Computed values

GGA-PBEsol gives Ag₂SbS₃ in Imm2, no. 44 a formation energy of -0.1 eV atom⁻¹. r²SCAN predicts that Ag₂GaBTeSe₃ in P1, no. 1 has a calculated band-gap energy of 1.3 eV. HSE12 gives TiPtPd₂ in P4/mmm, no. 123 (on the lattice of HfPtPd2) a calculated band-gap energy of 0.0 eV. GGA-PBEsol predicts that Cd₃Hg₂Zn₃S₈ in P3m1, no. 156 has an electron effective mass m* of 0.09 m0. HSE gives Cs₃Au₃P₂ in R3̄m, no. 166 (+1.5% uniaxial strain along [11-20]) an average volume per atom of 34 Å^3/atom. GGA-PBEsol predicts that Na2InGaSe4 in I-4 (at 1.5 GPa) (remark: doubtful: it relaxed to a cell whose proportions differ from the given one's by over 8%) has a calculated band-gap energy of 1.5 eV. LDA gives MoSi2-type Ti2Pd in I4/mmm (-1.5% uniaxial strain along [100]) a softest optical mode frequency at q = 0 (negative if unstable) of 160.3 cm^-1. HSE predicts that LiAlTe₂ in P3m1, no. 156 has a calculated lowest direct bandgap of 1.821 eV. GGA-PBEsol gives Sr₂Hg₄AlInSi₂ in C2, no. 5 a softest optical mode frequency at q = 0 (negative if unstable) of 28.55 cm^-1. GGA-PBEsol gives LaYH₄ in P4/nmm, no. 129 (2 + 2 superlattice) an electrical resistivity at 300 K of 17 μΩ cm. r²SCAN predicts that NbNiGe in P4/nmm (on the lattice of ZrNiGe) has an out-of-plane (c-axis) ρλ product of 16.57 10⁻¹⁶ Ω m². EAM (force field) gives Co₂PdPt in P4/mmm, no. 123 a highest Γ-point phonon frequency of the simulation cell of 262.0 cm^-1. PET-MAD-S 1.6 (machine-learned potential) gives Cu₄TiTe₄ in I4̄2m, no. 121 (-0.75% uniaxial strain along [110]) an average volume per atom of 24 Å^3/atom. r²SCAN gives CaF₂ in Fm3̄m, no. 225 (-1% uniaxial strain along [110]) an E(ε) − E(0) of 0.438 meV/atom and an applied uniaxial stress (σ > 0 for tension) of -1.045 GPa. HSE predicts that AuSbO₂ in P2₁/m, no. 11 (remark: doubtful: it relaxed to a cell whose proportions differ from the given one's by over 8%) has a formation energy of -0.7 eV atom⁻¹. HSEsol predicts that V₄CuRe₃As₄ in I4mm, no. 107 has an average volume per atom of 14 Å^3/atom.